Calculated properties

* tetragonal In2AlPSb2 (I-4m2, No. 119): PET-OMAD-S (machine-learned potential) ΔE_f -0.1 eV atom⁻¹